Simulation summary

DFT-HSE06 gives ordered In0.5Ga1.5Sb (P-3m1) (remark: doubtful: the cell and its end members may not have kept one structure) a mixing enthalpy with respect to P63/mmc In2Sb and P63/mmc Ga2Sb of 13.34 meV atom⁻¹.